Simulation summary

Compound, Case, Functional, Remark, Result
gas-phase dissociation MoMe5 → MoMe4 + CH3, -, B2GP-PLYP-D3(BJ)//ωB97X-D3(BJ), not checked against measurements, "bond strength (BDE, 0 K) 1.34 eV"
gaseous Ga(OMe)⁺, "doublet, cation of: methoxogallium", ωB97X-D3(BJ), -, zero-point vibrational energy 1.000 eV; smallest harmonic wavenumber 59 cm-1; highest harmonic frequency 3154 cm-1
a free-standing (111) film of 5 cation layers cut from polar orthorhombic (Pca21) Hf0.5Zr0.5O2, "polar axis c, Hf and Zr in alternate planes, with 1 × (OH⁻ added on the positive face and H⁺ added on the negative face) per 45 Å² cell", one-shot HSE06 on r2SCAN+rVV10 orbitals and geometries, not checked against measurements; sensitive to the arrangement of H; the k-mesh can miss a band edge, bulk-based EA of the positively polarized surface 1.94 eV; electron affinity from the bulk CBM at the negative polar surface 1.39 eV
amorphous Al₂O₃ with 7.2 OH/nm², "reaction O-H* + Ru(EtCp)2 → O-Ru(EtCp)* + EtCpH (Ru(EtCp)2 = bis(ethylcyclopentadienyl)ruthenium), 1.11 nm² supercell", rev-vdW-DF2//r2SCAN+rVV10, r2SCAN+rVV10 missed its lab check on barriers; includes a surface proton's move; one patch of a glass that a learned potential made; the slab has a lower form, activation barrier from the adsorbed state 1.93 eV